Computed values

We ran r2SCAN on NaBa4Al2B8O18Br3 (space group P42nm) and found that its electron effective mass mn* (density of states) is 0.55 m₀, its conduction-band effective DOS at 300 K is 1e+19 cm⁻³, its energy difference between the first and second conduction bands is 0.34 eV, its effective mass of a hole (m*h) is 0.96 m₀, its effective hole mass for density of states calculations is 5.3 m₀ and its NV (300 K) is 3.1e+20 cm⁻³. When Rb2(O2)F6 (space group P1) is calculated with r2SCAN, the electron effective mass mn* (density of states) is 6.4 m₀, the conduction-band effective DOS at 300 K is 4e+20 cm⁻³, the energy difference between the first and second conduction bands is 0.04 eV, the effective mass of a hole (m*h) is 1.8 m₀, the effective hole mass for density of states calculations is 12 m₀ and the NV (300 K) is 1.1e+21 cm⁻³. When Ag2SeCl (space group P21/c) is calculated with r2SCAN, the electron effective mass mn* (density of states) is 2.1 m₀, the conduction-band effective DOS at 300 K is 7.9e+19 cm⁻³, the energy difference between the first and second conduction bands is 0.21 eV, the effective mass of a hole (m*h) is 1.0 m₀, the effective hole mass for density of states calculations is 2.0 m₀ and the NV (300 K) is 7.3e+19 cm⁻³. We ran r2SCAN on KLiPbO3 (space group P21/m) and found that its electron effective mass mn* (density of states) is 0.48 m₀, its conduction-band effective DOS at 300 K is 8.4e+18 cm⁻³, its energy difference between the first and second conduction bands is 1.59 eV, its effective mass of a hole (m*h) is 6.9 m₀, its effective hole mass for density of states calculations is 10 m₀ and its NV (300 K) is 8.2e+20 cm⁻³. We ran r2SCAN+U on Li2MnFe(BO3)2 (space group Cc) and found that its electron effective mass mn* (density of states) is 0.74 m₀, its conduction-band effective DOS at 300 K is 1.6e+19 cm⁻³, its energy difference from the first conduction band to the next with the same spin is 0.18 eV, its effective mass of a hole (m*h) is 26 m₀, its effective hole mass for density of states calculations is 16 m₀ and its NV (300 K) is 1.6e+21 cm⁻³. When Dy3Si3O10F (space group P21/c) is calculated with r2SCAN, the electron effective mass mn* (density of states) is 0.51 m₀, the conduction-band effective DOS at 300 K is 9.2e+18 cm⁻³, the energy difference between the first and second conduction bands is 0.43 eV, the effective mass of a hole (m*h) is 7.8 m₀, the effective hole mass for density of states calculations is 11 m₀ and the NV (300 K) is 8.8e+20 cm⁻³. We ran r2SCAN+rVV10 on Li2BaGeTeS3 (space group Cm) and found that its electron effective mass mn* (density of states) is 0.44 m₀, its conduction-band effective DOS at 300 K is 7.4e+18 cm⁻³, its energy difference between the first and second conduction bands is 2.16 eV, its effective mass of a hole (m*h) is 0.98 m₀, its effective hole mass for density of states calculations is 1.1 m₀ and its NV (300 K) is 2.7e+19 cm⁻³. When Ba2OSe (space group Pmn21) is calculated with r2SCAN+rVV10, the electron effective mass mn* (density of states) is 0.55 m₀, the conduction-band effective DOS at 300 K is 1e+19 cm⁻³, the energy difference between the first and second conduction bands is 0.62 eV, the effective mass of a hole (m*h) is 0.98 m₀, the effective hole mass for density of states calculations is 2.2 m₀ and the NV (300 K) is 8e+19 cm⁻³. When Rb2MgNiH6 (space group P-3m1) is calculated with r2SCAN, the electron effective mass mn* (density of states) is 5.0 m₀, the conduction-band effective DOS at 300 K is 2.8e+20 cm⁻³, the energy difference from the first conduction band to the next with the same spin is 0.22 eV, the effective mass of a hole (m*h) is 2.8 m₀, the effective hole mass for density of states calculations is 4.4 m₀ and the NV (300 K) is 2.3e+20 cm⁻³. We ran r2SCAN on superfluorous phase B (Mg10Si3O14F4) and found that its electron effective mass mn* (density of states) is 0.43 m₀, its conduction-band effective DOS at 300 K is 7e+18 cm⁻³, its energy difference between the first and second conduction bands is 0.83 eV, its effective hole mass for density of states calculations is 26 m₀, its NV (300 K) is 3.3e+21 cm⁻³ and its energy separation between the two highest valence bands is 0.00 eV. We ran r2SCAN on SrVAsO6 (space group P-31c) and found that its electron effective mass mn* (density of states) is 2.6 m₀, its conduction-band effective DOS at 300 K is 1e+20 cm⁻³, its energy difference between the first and second conduction bands is 0.00 eV, its effective mass of a hole (m*h) is 5.1 m₀, its effective hole mass for density of states calculations is 12 m₀ and its NV (300 K) is 9.8e+20 cm⁻³. We ran r2SCAN on GeV4S8 (space group F-43m) and found that its electron effective mass mn* (density of states) is 0.84 m₀, its conduction-band effective DOS at 300 K is 1.9e+19 cm⁻³, its energy difference from the first conduction band to the next with the same spin is 0.52 eV, its effective mass of a hole (m*h) is 4.1 m₀, its effective hole mass for density of states calculations is 6.2 m₀ and its NV (300 K) is 3.9e+20 cm⁻³. We ran r2SCAN+U+rVV10 on Ca2MnBr6 (space group P-31m) and found that its electron effective mass mn* (density of states) is 6.8 m₀, its conduction-band effective DOS at 300 K is 4.4e+20 cm⁻³, its energy difference from the first conduction band to the next with the same spin is 0.03 eV, its effective mass of a hole (m*h) is 22 m₀, its effective hole mass for density of states calculations is 19 m₀ and its NV (300 K) is 2.1e+21 cm⁻³. When Cs3Sr2PbBr9 (space group P-3m1) is calculated with r2SCAN+rVV10, the electron effective mass mn* (density of states) is 0.76 m₀, the conduction-band effective DOS at 300 K is 1.6e+19 cm⁻³, the energy difference between the first and second conduction bands is 0.18 eV, the effective mass of a hole (m*h) is 5.2 m₀, the effective hole mass for density of states calculations is 7.6 m₀ and the NV (300 K) is 5.2e+20 cm⁻³. When Cu2MgTiSe4 (space group I-42m) is calculated with r2SCAN, the electron effective mass mn* (density of states) is 1.0 m₀, the conduction-band effective DOS at 300 K is 2.7e+19 cm⁻³, the energy difference between the first and second conduction bands is 0.17 eV, the effective mass of a hole (m*h) is 1.9 m₀, the effective hole mass for density of states calculations is 3.6 m₀ and the NV (300 K) is 1.7e+20 cm⁻³. We ran r2SCAN+rVV10 on Na2Ca3I8 (space group C2/m) and found that its electron effective mass mn* (density of states) is 2.5 m₀, its conduction-band effective DOS at 300 K is 1e+20 cm⁻³, its energy difference between the first and second conduction bands is 0.05 eV, its effective mass of a hole (m*h) is 2.1 m₀, its effective hole mass for density of states calculations is 2.7 m₀ and its NV (300 K) is 1.1e+20 cm⁻³. When (NH4)2SrFe(CN)6 (space group P21/c) is calculated with r2SCAN+rVV10, the electron effective mass mn* (density of states) is 8.3 m₀, the conduction-band effective DOS at 300 K is 6e+20 cm⁻³, the energy difference between the first and second conduction bands is 0.00 eV, the effective mass of a hole (m*h) is 12 m₀, the effective hole mass for density of states calculations is 13 m₀ and the NV (300 K) is 1.2e+21 cm⁻³. We ran r2SCAN+rVV10 on C14H30CuN8O2S2 (space group P-1) and found that its electron effective mass mn* (density of states) is 5.3 m₀, its conduction-band effective DOS at 300 K is 3.1e+20 cm⁻³, its energy difference from the first conduction band to the next with the same spin is 2.72 eV, its opposite-spin CB edge relative to the overall CB minimum is 2.77 eV, its effective mass of a hole (m*h) is 5.1 m₀ and its effective hole mass for density of states calculations is 3.8 m₀. When Ca2Mn(BO3)2 (space group P-1) is calculated with r2SCAN+U, the electron effective mass mn* (density of states) is 0.83 m₀, the conduction-band effective DOS at 300 K is 1.9e+19 cm⁻³, the energy difference from the first conduction band to the next with the same spin is 0.64 eV, the effective mass of a hole (m*h) is 25 m₀, the effective hole mass for density of states calculations is 14 m₀ and the NV (300 K) is 1.3e+21 cm⁻³. We ran r2SCAN+U on CdMn(CO3)2 (space group R-3) and found that its electron effective mass mn* (density of states) is 1.1 m₀, its conduction-band effective DOS at 300 K is 2.8e+19 cm⁻³, its energy difference from the first conduction band to the next with the same spin is 1.05 eV, its effective mass of a hole (m*h) is 6.9 m₀, its effective hole mass for density of states calculations is 12 m₀ and its NV (300 K) is 1e+21 cm⁻³. We ran r2SCAN+rVV10 on Cd3Tl2Sb3 (space group C2/m) and found that its electron effective mass mn* (density of states) is 0.25 m₀, its conduction-band effective DOS at 300 K is 3.1e+18 cm⁻³, its energy difference between the first and second conduction bands is 0.33 eV, its effective mass of a hole (m*h) is 0.34 m₀, its effective hole mass for density of states calculations is 1.1 m₀ and its NV (300 K) is 2.7e+19 cm⁻³. We ran r2SCAN+rVV10 on C10H6CoN6NaO8 (space group P-1) and found that its electron effective mass mn* (density of states) is 11 m₀, its conduction-band effective DOS at 300 K is 8.8e+20 cm⁻³, its energy difference between the first and second conduction bands is 0.06 eV, its effective mass of a hole (m*h) is 16 m₀, its effective hole mass for density of states calculations is 12 m₀ and its NV (300 K) is 1e+21 cm⁻³. When WMo3Te6Se2 (space group P3m1) is calculated with r2SCAN+rVV10, the electron effective mass mn* (density of states) is 1.2 m₀, the conduction-band effective DOS at 300 K is 3.3e+19 cm⁻³, the energy difference between the first and second conduction bands is 0.91 eV, the effective mass of a hole (m*h) is 0.82 m₀, the effective hole mass for density of states calculations is 1.3 m₀ and the NV (300 K) is 3.7e+19 cm⁻³. When RaPdF6 (space group R-3m) is calculated with r2SCAN, the electron effective mass mn* (density of states) is 10 m₀, the conduction-band effective DOS at 300 K is 8.1e+20 cm⁻³, the energy difference between the first and second conduction bands is 0.00 eV, the effective mass of a hole (m*h) is 6.9 m₀, the effective hole mass for density of states calculations is 13 m₀ and the NV (300 K) is 1.2e+21 cm⁻³. When Ca4Al3CrSiBO14 (space group P1) is calculated with r2SCAN+U, the electron effective mass mn* (density of states) is 7.8 m₀, the conduction-band effective DOS at 300 K is 5.4e+20 cm⁻³, the energy difference from the first conduction band to the next with the same spin is 0.25 eV, the opposite-spin CB edge relative to the overall CB minimum is 0.91 eV, the effective mass of a hole (m*h) is 13 m₀ and the effective hole mass for density of states calculations is 8.1 m₀. We ran r2SCAN+rVV10 on Sr5Ca3Te8 (space group R-3m) and found that its electron effective mass mn* (density of states) is 0.74 m₀, its conduction-band effective DOS at 300 K is 1.6e+19 cm⁻³, its energy difference between the first and second conduction bands is 0.01 eV, its effective mass of a hole (m*h) is 0.64 m₀, its effective hole mass for density of states calculations is 1.1 m₀ and its NV (300 K) is 2.9e+19 cm⁻³. When Pb2O3 (space group P21/c) is calculated with r2SCAN, the electron effective mass mn* (density of states) is 2.5 m₀, the conduction-band effective DOS at 300 K is 9.8e+19 cm⁻³, the energy difference between the first and second conduction bands is 0.74 eV, the effective mass of a hole (m*h) is 2.2 m₀, the effective hole mass for density of states calculations is 4.3 m₀ and the NV (300 K) is 2.2e+20 cm⁻³. We ran r2SCAN+rVV10 on KZnInCl4 (space group P21/m) and found that its electron effective mass mn* (density of states) is 0.75 m₀, its conduction-band effective DOS at 300 K is 1.6e+19 cm⁻³, its energy difference between the first and second conduction bands is 0.59 eV, its effective mass of a hole (m*h) is 1.6 m₀, its effective hole mass for density of states calculations is 2.7 m₀ and its NV (300 K) is 1.1e+20 cm⁻³. We ran r2SCAN on mimetite (Pb5(AsO4)3Cl) and found that its electron effective mass mn* (density of states) is 1.3 m₀, its conduction-band effective DOS at 300 K is 3.6e+19 cm⁻³, its energy difference between the first and second conduction bands is 0.00 eV, its effective mass of a hole (m*h) is 1.7 m₀, its effective hole mass for density of states calculations is 2.5 m₀ and its NV (300 K) is 1e+20 cm⁻³. We ran r2SCAN on Ho3CuSiSe7 (space group P63) and found that its electron effective mass mn* (density of states) is 1.1 m₀, its conduction-band effective DOS at 300 K is 3e+19 cm⁻³, its energy difference between the first and second conduction bands is 0.42 eV, its effective mass of a hole (m*h) is 1.0 m₀, its effective hole mass for density of states calculations is 1.8 m₀ and its NV (300 K) is 6e+19 cm⁻³. When NbO2F (space group Ima2) is calculated with r2SCAN, the electron effective mass mn* (density of states) is 2.7 m₀, the conduction-band effective DOS at 300 K is 1.1e+20 cm⁻³, the energy difference between the first and second conduction bands is 0.40 eV, the effective mass of a hole (m*h) is 2.4 m₀, the effective hole mass for density of states calculations is 6.7 m₀ and the NV (300 K) is 4.3e+20 cm⁻³. We ran r2SCAN+U on Cs2KMo3F12 (space group R-3m) and found that its electron effective mass mn* (density of states) is 1.4 m₀, its conduction-band effective DOS at 300 K is 4.2e+19 cm⁻³, its energy difference from the first conduction band to the next with the same spin is 0.60 eV, its opposite-spin CB edge relative to the overall CB minimum is 0.11 eV, its effective mass of a hole (m*h) is 4.5 m₀ and its effective hole mass for density of states calculations is 6.7 m₀.